Within r²SCAN, cubic MnPd2Pb (space group Fm-3m, no. 225) is found to have a density of 11.42 g/cm³, a mean distance to the nearest neighbour of 2.820 Å, a lattice constant a of 6.513 Å and a mean distance from the Pb site to its 8 nearest neighbours of 2.820 Å.

hexagonal LaAg2Al3 (space group P6/mmm, no. 191) was studied in r²SCAN, where its density equals 6.076 g/cm³, its mean distance to the nearest neighbour equals 2.809 Å, its lattice constant a equals 5.596 Å, its lattice constant c equals 4.390 Å and its mean distance from the Ag site to its 6 nearest neighbours equals 2.725 Å.

Within r²SCAN, trigonal Mo3Ta2NbC6 (space group P-3m1, no. 164) is found to have a density of 10.48 g/cm³, a mean distance to the nearest neighbour of 2.203 Å, a lattice constant a of 3.127 Å, a lattice constant c of 15.24 Å and a mean distance from the Mo site to its 6 nearest neighbours of 2.206 Å.

monoclinic CaYLiS3 (space group C2/m, no. 12) was studied in HSE06, where its density equals 3.040 g/cm³, its mean distance to the nearest neighbour equals 2.641 Å, its lattice constant a equals 16.75 Å, its lattice constant b equals 3.863 Å, its lattice constant c equals 8.087 Å and its β of the conventional cell equals 104.3 °.